Calculated properties

| formula | space group | system | method | remark | result |
|---|---|---|---|---|---|
| AlC4O2F2 | P-1 | on the lattice of TlC4O2F2 | PBEsol | - | mean density of states in a window of roughly ±0.4 eV centred on E_F 0.180 states/eV per atom |
| Ga5N4P | I-4m2 | +1% biaxial strain in the (001) plane, other dimensions held | PBEsol | - | mean density of states in a window of roughly ±0.2 eV centred on E_F 0.051 states/eV per atom; E_strain 2.603 meV/atom; ⟨σ_∥⟩ (tension positive) 3.350 GPa |
| Al7P2N3Sb2 | Cm | - | PBEsol | - | mean density of states in a window of roughly ±0.4 eV centred on E_F 0.140 states/eV per atom |
| SnHf2S2Se4 | P3m1 | - | LDA | doubtful: it includes the strain energy of another functional's geometry | E_form -1.08 eV/atom |